According to transition-state theory on rev-vdW-DF2//r²SCAN+rVV10, the reaction HfI4 → HfI3* + I* at a full inhibitor layer of acetylacetone (enol) (bound by Hacac → C5H7O2* + ½ H2; 2.5 per nm²) on bare Ru(0001) (1.57 nm² cell, gas at 10 Pa) (remark: not checked against measurements; from a constrained structure, not a true saddle; other bonds change too; the inhibitors move aside, over an unknown barrier; the product can fall back, so it assumes a further step that takes 1 s; with estimated vibrations) has a common logarithm of the net per-site reaction rate in s⁻¹ at 150 °C, competition from other reactions ignored of 4.0, a common logarithm of the net per-site reaction rate in s⁻¹ at 250 °C, competition from other reactions ignored of 3.9 and a common logarithm of the net per-site reaction rate in s⁻¹ at 350 °C, competition from other reactions ignored of 1.6.
According to transition-state theory on rev-vdW-DF2//r²SCAN+rVV10, the reaction [C7H5O2]* + Ru(EtCp)2 → EtCp* + [C7H5O2]Ru(EtCp) (Ru(EtCp)2 = bis(ethylcyclopentadienyl)ruthenium) at a full inhibitor layer of benzoic acid (bound by PhCOOH + NH2* → C7H5O2* + NH3; 4.3 per nm²), less one molecule per cell, on amorphous Si₃N₄ surface with 4.3 NH₂ nm⁻² and 4.3 NH nm⁻² (1.16 nm² supercell, gas pressure 10 Pa) (remark: not checked against measurements; from a constrained structure, not a true saddle; its edge-sharing tetrahedra may be unusually reactive; one patch of a glass that a learned potential made; the final products' energy is unknown; the slab has a lower form; with estimated vibrations) has a common logarithm of the net per-site reaction rate in s⁻¹ at 150 °C, competition from other reactions ignored of -75.7, a common logarithm of the net per-site reaction rate in s⁻¹ at 250 °C, competition from other reactions ignored of -61.5 and a common logarithm of the net per-site reaction rate in s⁻¹ at 350 °C, competition from other reactions ignored of -51.9.